crystal  symmetry  theory  remark  highest optical phonon frequency at Γ [cm-1]
PtCu6  R-3m  DFT (PBEsol)  without LO-TO splitting  240
HfZrCTe  P-3m1  MACE-MPA-0 (machine-learned potential)  without LO-TO splitting  430
Ti3Pt3Ge2Si  Imm2  DFT (PBEsol)  without LO-TO splitting  344
ordered NiTe0.5Se1.5  R-3m  rVV10  without LO-TO splitting  247
Hf5Zr2N2  C2/m  PET-OMat-S (machine-learned potential)  without LO-TO splitting  509
Fe2Ni  Cmcm  PET-OMat-S (machine-learned potential)  without LO-TO splitting  294
Mn2Fe5Al  I4/mmm  MACE-MPA-0 (machine-learned potential)  without LO-TO splitting  333
RaAg2SnS4  I222  DFT (PBEsol)  without LO-TO splitting  337
Y6P5As  C2/m  DFT (PBEsol)  without LO-TO splitting  305
LaVNiP2  I-4m2  PET-OMat-S (machine-learned potential)  without LO-TO splitting  402
Ru3Rh  Imm2  MACE-MPA-0 (machine-learned potential)  without LO-TO splitting  228
Y2Rh3Si  P6_3/mmc  DFT (PBEsol)  without LO-TO splitting  348